## surface reaction O₂(a) → 2 O(a) on iridium (111) precovered with 2.5 Me-amd per square nanometre, 1.61 nm² cell, Me-amd: N,N'-dimethylacetamidinate
rev-vdW-DF2 results
remark: not checked against measurements; an adsorbed state may be short-lived
reaction energy E_rxn, non-interacting separate adsorbates: -2.14 eV

## CH₃CO* dissociation into CH₃* and CO* on O-precovered Rh(111) (11.9 O/nm²), supercell area of 1.01 nm²
RPBE//rev-vdW-DF2 results
remark: not checked against measurements
reaction energy E_rxn, non-interacting separate adsorbates: -0.41 eV